Simulation summary

[GGA-PBE] monoclinic FeNi (C2/m): shortest interatomic distance involving Ni = 2.509 angstrom